Simulation summary

We ran PBEsol on a two-dimensional crystal of WTeSe and found that its lowest optical phonon frequency at Γ (imaginary shown as negative) is 140.3 1/cm.

When Sr2HfSnO6 (space group #87) (uniaxial strain ε = -1% along [110]) is calculated with LDA, the lowest optical phonon frequency at Γ (imaginary shown as negative) is -72.41 1/cm.